Crystal & Space group & Theory & Volume [Å³ per atom] \\
\hline
CoLa₂N₂ & I4/mmm & r²SCAN+rVV10 & 17.0 \\
Mn₂C & Pnnm & PBEsol & 9.1 \\